rev-vdW-DF2 gives Br6 Na2 Pd1 (P-31m, trigonal) a crystallographic density Dx of 3.88 g/cm^3.